Simulation summary

- MoO₁₂Te₃ in Pmmm, no. 47, at the lattice parameters of W₃MoO₁₂: DFT (r2SCAN) calculated energy band gap 0.00 eV
- GeI₄ in I4̄2m, no. 121, pressure: 6 GPa: r²SCAN+D3(BJ) calculated energy band gap 0.68 eV
- YRh2GaGe in P4/nmm: LDA (VWN) calculated energy band gap 0.00 eV
- CoPSe in P2₁/c, no. 14, pressure: 12 GPa: HSEsol calculated energy band gap 0.87 eV
- GaHfMg₂ in P4/mmm, no. 123: DFT (PBEsol) calculated energy band gap 0.00 eV
- AlLu₂O₆Sc in C2/m, no. 12, under uniaxial strain of +3% in the [010] direction, other dimensions fixed: DD-r²SCANH calculated energy band gap 6.50 eV
- ReS₄Sn in C2/m, no. 12: LDA+SOC calculated energy band gap 0.00 eV
- C₄SiTaTi₂ in P3m1, no. 156, (101̄0) biaxial strain, ε_∥ = -4.5%, ε_⊥ = 0: HISS calculated energy band gap 0.00 eV
- AuCl₃ in P2₁/c, no. 14, +0.75% (001) biaxial strain: revPBE0 calculated energy band gap 3.11 eV
- In₅Ni₂ in C2/m, no. 12: hybrid DFT (HSE06) calculated energy band gap 0.00 eV
- SSeSi in P2₁/c, no. 14, uniaxial [001] strain of +1%: HSE06+D3 calculated energy band gap 3.86 eV
- Bi₄SSeTe₄ in Cm, no. 8: HSEsol calculated energy band gap 1.06 eV
- Al₄As₂NP in P4̄m2, no. 115: hybrid DFT (HSE06) calculated energy band gap 1.44 eV
- Zr5WZn2 in I4/mmm: HSE03+SOC calculated energy band gap 0.00 eV
- 4H-GeC in P63mc: GFN1-xTB (tight binding) calculated energy band gap 3.01 eV
- AgLaO₄Ti in P4/nmm, no. 129, pressure: 3 GPa: mBEEF calculated energy band gap 2.07 eV